Calculations on monoclinic Br₄Zr (space group No. 13) with rev-vdW-DF2 (remark: doubtful) yield a mean electron effective mass of 2.91 m_e. With DFT-PBEsol, we obtain for trigonal BaO₉Sr₂Ti₃ (space group No. 164) (+0.5% equibiaxial strain in (0001)) (remark: doubtful: the result may have an error that comes from the set-up or the analysis) a mean electron effective mass of 0.56 m_e. With DFT (r2SCAN), we obtain for monoclinic InN₆Sc₄Y (space group No. 12) (+1.6% equibiaxial strain in (001)) (remark: doubtful) a mean electron effective mass of 0.42 m_e. With DFT-PBE, we obtain for orthorhombic ordered Mg₀.₂₅Cd₀.₅Hg₀.₂₅S (space group No. 38) a mean electron effective mass of 0.11 m_e. With r²SCAN+D3(BJ), we obtain for triclinic ordered AgCd₀.₅Hg₀.₅AsS₃ (space group No. 1) a mean electron effective mass of 0.52 m_e. With DFT-PBEsol, we obtain for orthorhombic Mg₂O₅Sn₃ (space group No. 44) a mean electron effective mass of 0.62 m_e. Calculations on monoclinic AlO₄Ta (space group No. 12) ((001) plane strained biaxially by -3.6%, remaining dimensions unchanged) with DFT-PBE yield a mean electron effective mass of 1.12 m_e. Calculations on triclinic KMoS₂ (space group No. 2) (uniaxially strained by +2% along [100], zero transverse strain) with DFT-PBE yield a mean electron effective mass of 0.64 m_e. With DFT-PBE, we obtain for monoclinic SSeSn (space group No. 9) (uniaxially strained by +1.6% along [010], zero transverse strain) a mean electron effective mass of 0.35 m_e. With DFT-PBE, we obtain for trigonal CdS₃Zn₂ (space group No. 156) (uniaxially strained by -3.6% along [11̄00]) a mean electron effective mass of 0.15 m_e. Calculations on Mg4PTe2Br (space group Pmm2) with DFT-PBE yield a mean electron effective mass of 0.20 m_e. Calculations on orthorhombic Ge₂HfO₈Si (space group No. 65) with DFT-PBEsol yield a mean electron effective mass of 0.33 m_e. With GLLB-SC, we obtain for trigonal CdPbS₂ (space group No. 156) (under 2 GPa) a mean electron effective mass of 0.46 m_e. With optB88-vdW, we obtain for tetragonal HfO₆Pb₂Sn (space group No. 123) a mean electron effective mass of 0.29 m_e. With SCAN, we obtain for rhombohedral AlCdInO₄ (space group No. 160) a mean electron effective mass of 0.25 m_e. With DFT-PBE, we obtain for TiSi3O8 (space group C2/m) (+2.25% biaxial strain in the (010) plane, other dimensions held) (remark: doubtful) a mean electron effective mass of 2.32 m_e.